DFT results

[r2SCAN on HSE06 geometries] bixbyite diindium trioxide, Zn at the In position (ZnIn), q = +1, S = 1, 6-coordinate In site, mean In–O distance 2.19 Å, near-C2 symmetry (remark: a lower, rearranged state exists): total indium spin population = -0.05 electrons, total oxygen spin population = 2.03 electrons, total zinc spin population = 0.02 electrons
[PBEsol on HSE06 geometries] ZB indium monophosphide, In vacancy (VIn), charge -1, spin 1, about C2v symmetry (remark: a lower, rearranged state exists; the ground state is unsure): total indium spin population = 0.13 electrons, total phosphorus spin population = 1.87 electrons
[DD-PBE0 on HSE06 geometries] diamond cubic elemental silicon (space group Fd-3m), In–Zn defect pair (InSi–ZnSi), 0 charge state, S = 1/2, symmetry close to Cs (remark: the cell is far too small for this state): total indium spin population = 0.02 electrons, total silicon spin population = 0.91 electrons, total zinc spin population = 0.07 electrons